Simulation summary

cubic TiV₂ [Fd3̄m, no. 227], point defect Vac_Ti⁰, 24-atom simulation cell, Ti-rich chemical potentials | r2SCAN | energy of formation: 3.00 eV